formula; space group; case; method; remark; mean electron mass [m_e]
rhombohedral InGaO3; R32, rhombohedral; (11-20) in-plane biaxial strain of -1.5%; optB88-vdW; -; 0.17
Cd2WGeO6; R3; -; PBE+rVV10L; doubtful; 0.91
rhombohedral SrAl2ZrO6; R32, rhombohedral; -; PBEsol; doubtful; 1.96
monoclinic BeZnSTe; Cm, monoclinic; (001) in-plane biaxial strain of -1.6%; r²SCAN; -; 0.38
Sr2HfZrO6; I4/m; -; revTPSS; -; 0.66
hexagonal ZnTiO3; -; -; WC; doubtful; 3.16
trigonal Pb2SnTi3O9; P-3m1, trigonal; -; r²SCAN; doubtful; 0.71
In2Ga4Se3S3; -; freestanding sheet, uniaxial Δa/a_0 = +3%, with a the shortest lattice vector; PBEsol; -; 0.20
trigonal MgCd2ZnTe4; P3m1, trigonal; -; LDA; -; 0.10
rhombohedral LiHNb2O6; R3, rhombohedral; -; r²SCAN; doubtful; 1.76
hexagonal WMoSe2Te2; P-6m2, hexagonal; (0001) in-plane biaxial strain of +1.5%; rSCAN; doubtful: the gap is so narrow that the bands may be inverted; 0.63
trigonal Zn2SeTe; P3m1, trigonal; -; PBE; -; 0.08
rhombohedral KLiNb2O6; R3m, rhombohedral; (0001) in-plane biaxial strain of +1.6%; PBE; -; 1.75
cubic Hf5SiN8; F-43m, cubic; -; r2SCAN+rVV10; -; 0.42
Zn2GaAl3O8; Cm; +1.6% biaxial strain in the (100) plane; LDA; -; 0.30
trigonal ScAl3N4; P3m1, trigonal; P = 16 GPa; LDA; -; 0.83
trigonal Sc2Ge2Te5; P-3m1, trigonal; -; GLLB-SC; -; 0.48
monoclinic Mg3CdZn4Se8; Pm, monoclinic; -; PBE; -; 0.13
trigonal Sr3Hf2SnO9; P-3m1, trigonal; (0001) in-plane biaxial strain of -0.8%; PBEsol; -; 0.39
tetragonal GeZr3O8; P-4m2, tetragonal; -; PBEsol; -; 0.35
monoclinic LuAlNb2O8; Cm, monoclinic; -; rSCAN; -; 1.26
orthorhombic Pb3TiZr2O9; Cmmm, orthorhombic; -; LDA; -; 0.37
tetragonal Pb3SnTi2O9; P4mm, tetragonal; -; LAK; -; 0.87
monoclinic ZnSnO3; C2/m, monoclinic; +0.75% shear deformation between [100] and [010]; LDA; -; 0.13
orthorhombic Sn2Si3Ge5; Imm2, orthorhombic; -; LDA; doubtful: the gap is so narrow that the bands may be inverted; 0.25
Tl6NbAsSe8; P-43m; -3% biaxial strain in the (001) plane; GLLB-SC; -; 0.40
c-BN; -; -; PBE+SOC; -; 0.39
rhombohedral Mg2SnSiO6; R3, rhombohedral; -; mBJ; -; 0.49
monoclinic SnGe2SiO8; C2/m, monoclinic; +1% [001] uniaxial strain; PBEsol; -; 0.26
hexagonal CaZnO2; P-6m2, hexagonal; -; r²SCAN; -; 0.24
orthorhombic GaYN2; Pmc21, orthorhombic; -; PBE; -; 0.24
TiZr2O6; Immm; -; revPBE; doubtful; 2.24